{"formula": "Fe4BeP", "sg": "I422", "xc": "PBE", "mean atomic volume [Å³/atom]": 10.5}
{"formula": "Y₅Co₃C₈Cl₂", "sg": "#1", "xc": "PBE", "mean atomic volume [Å³/atom]": 15.5}
{"formula": "U₂TaC₃", "sg": "#164", "xc": "r2SCAN", "mean atomic volume [Å³/atom]": 13.5}
{"formula": "SrCoO₂", "sg": "#152", "xc": "r2SCAN+U", "mean atomic volume [Å³/atom]": 15.2}